DFT results

monoclinic HfO2, vacancy–sulfur complex (VHf–SO), charge -1, spin 1/2, on the O site with 3 Hf at a mean 2.08 Å, about C1 symmetry, nucleus: O with 3 Hf at 2.05 to 2.10 Å, 2.76 Å from the atom with the most spin / PBEsol on HSE06 geometries (remark: this charge is never the stable one) / ¹⁷O A_iso: -7.02 MHz / ¹⁷O anisotropic hfi parameter (A∥ − a)/2: -2.19 MHz / nuclear quadrupole coupling constant of ¹⁷O: 1.24 MHz / Voronoi spin population of the atom: 0.016 electrons
HfSiO4 [I41/amd], F on O's site next to Si on Hf's site, charge +2, spin 1/2, about C1 symmetry, nucleus: O with 1 Si at 1.67 Å and 1 Hf at 2.15 Å, with the most spin / r2SCAN on HSE06 geometries (remark: in a test radical the isotropic part was over 25% off the all-electron value) / ¹⁷O A_iso: -78.7 MHz / ¹⁷O anisotropic hfi parameter (A∥ − a)/2: -97.9 MHz
low quartz (SiO2), potassium–carbon complex (K(i)–C(O)), charge +1, spin 1, about C1 symmetry, nucleus: O with 2 Si at 1.61 to 1.62 Å, 2.71 Å from the atom with the most spin / DD-PBE0 on HSE06 geometries / ¹⁷O A_iso: -9.71 MHz / ¹⁷O anisotropic hfi parameter (A∥ − a)/2: -2.92 MHz / nuclear quadrupole coupling constant of ¹⁷O: -5.58 MHz / Voronoi spin population of the atom: 0.039 electrons
MgO [Fm-3m], B on Mg's site next to B on Mg's site, charge +1, spin 1/2, about C2 symmetry, nucleus: O with 6 Mg at 2.01 to 2.15 Å, 4.04 Å from the atom with the most spin, mean of 2 alike / r2SCAN on HSE06 geometries (remark: this charge is never the stable one; in a test radical the isotropic part was over 25% off the all-electron value) / ¹⁷O A_iso: -1.57 MHz / ¹⁷O anisotropic hfi parameter (A∥ − a)/2: -0.41 MHz
m-ZrO2, titanium–gallium complex (TiZr–GaZr), charge 0, spin 1/2, about C1 symmetry, nucleus: O with 1 Ga at 1.99 Å and 3 Zr at 2.22 to 2.40 Å, 2.59 Å from the atom with the most spin / r2SCAN on HSE06 geometries (remark: a lower, rearranged state exists; in a test radical the isotropic part was over 25% off the all-electron value) / ¹⁷O A_iso: -11.4 MHz / ¹⁷O anisotropic hfi parameter (A∥ − a)/2: -10.3 MHz
cubic Y2O3 [Ia-3], hydrogen–germanium complex (H(i)–Ge(Y)), charge -1, spin 1/2, on the Y site with 6 O at a mean 2.28 Å, about C1 symmetry, nucleus: O with 3 Y at 2.17 to 2.24 Å, 3.18 Å from the atom with the most spin / DD-PBE0 on HSE06 geometries (remark: this charge is never the stable one) / ¹⁷O A_iso: -9.88 MHz / ¹⁷O anisotropic hfi parameter (A∥ − a)/2: -2.72 MHz / nuclear quadrupole coupling constant of ¹⁷O: 0.78 MHz / Voronoi spin population of the atom: 0.020 electrons
β-Ga2O3, palladium dopant on a gallium site (PdGa), charge 0, spin 1/2, on the Ga site with 6 O at a mean 2.00 Å, about C1 symmetry, nucleus: O with 3 Ga at 1.88 to 2.10 Å and 1 Pd at 2.06 Å, 2.06 Å from the atom with the most spin / r2SCAN on HSE06 geometries (remark: in a test radical the isotropic part was over 25% off the all-electron value) / ¹⁷O A_iso: -22.1 MHz / ¹⁷O anisotropic hfi parameter (A∥ − a)/2: -4.59 MHz
α-Al2O3, vacancy–hafnium complex (VAl–HfAl), charge 0, spin 1, about C1 symmetry, nucleus: O with 3 Al at 1.87 to 1.93 Å, 3.26 Å from the atom with the most spin / HSE06 hybrid DFT / ¹⁷O A_iso: -25.1 MHz / ¹⁷O anisotropic hfi parameter (A∥ − a)/2: -61.4 MHz / nuclear quadrupole coupling constant of ¹⁷O: -13.1 MHz / EFG asymmetry parameter η: 0.22 / Voronoi spin population of the atom: 0.789 electrons / integrated s spin density inside the atomic PAW sphere: 0.012 electrons
wurtzite ZnO [P63mc], iridium dopant on a zinc site (IrZn), charge 0, spin 3/2, about C3v symmetry, nucleus: O with 4 Zn at 1.96 to 1.98 Å, 5.02 Å from the atom with the most spin, mean of 6 alike / PBEsol on HSE06 geometries / ¹⁷O A_iso: -2.47 MHz / ¹⁷O anisotropic hfi parameter (A∥ − a)/2: -0.22 MHz / Voronoi spin population of the atom: 0.005 electrons
Si2N2O [Cmc21], Al on Si's site next to B on Si's site, charge -1, spin 1/2, about C1 symmetry, nucleus: O with 2 Si at 1.62 to 1.63 Å, 2.72 Å from the atom with the most spin / PBEsol on HSE06 geometries / ¹⁷O A_iso: -0.22 MHz / ¹⁷O anisotropic hfi parameter (A∥ − a)/2: -4.23 MHz / nuclear quadrupole coupling constant of ¹⁷O: -5.12 MHz / Voronoi spin population of the atom: 0.024 electrons
ordered Hf0.5Zr0.5O2 [Pc], vacancy–silicon complex (VO–SiHf), polar orthorhombic phase, Hf and Zr in alternate (001) planes, charge -1, spin 1/2, on the O site with 2 Hf and 1 Zr at a mean 2.11 Å, about C1 symmetry, nucleus: O with 1 Hf at 2.02 Å and 2 Zr at 2.03 to 2.10 Å, 3.1 Å from the atom with the most spin / PBEsol on HSE06 geometries / ¹⁷O A_iso: -9.00 MHz / ¹⁷O anisotropic hfi parameter (A∥ − a)/2: -1.03 MHz / nuclear quadrupole coupling constant of ¹⁷O: -1.00 MHz / Voronoi spin population of the atom: 0.020 electrons
hexagonal La2O3 [P-3m1], cobalt dopant on a lanthanum site (CoLa), charge +3, spin 5/2, about Cs symmetry, nucleus: O with 1 Co at 1.80 Å and 3 La at 2.59 to 2.75 Å, 1.8 Å from the atom with the most spin, mean of 2 alike / r2SCAN on HSE06 geometries (remark: a lower, rearranged state exists; in a test radical the isotropic part was over 25% off the all-electron value) / ¹⁷O A_iso: -17.7 MHz / ¹⁷O anisotropic hfi parameter (A∥ − a)/2: 2.20 MHz
zircon (ZrSiO4), phosphorus dopant on a silicon site (PSi), charge 0, spin 1/2, about Cs symmetry, nucleus: O with 1 P at 1.52 Å and 2 Zr at 2.28 to 2.31 Å, 2.28 Å from the atom with the most spin / r2SCAN on HSE06 geometries (remark: this charge is never the stable one; in a test radical the isotropic part was over 25% off the all-electron value) / ¹⁷O A_iso: 3.06 MHz / ¹⁷O anisotropic hfi parameter (A∥ − a)/2: -0.12 MHz
rutile GeO2, rhodium dopant on a germanium site (RhGe), charge +1, spin 1, about D2h symmetry, nucleus: O with 2 Ge at 1.90 to 1.91 Å and 1 Rh at 1.92 Å, 1.92 Å from the atom with the most spin, mean of 2 alike / r2SCAN on HSE06 geometries (remark: in a test radical the isotropic part was over 25% off the all-electron value) / ¹⁷O A_iso: -6.18 MHz / ¹⁷O anisotropic hfi parameter (A∥ − a)/2: -7.70 MHz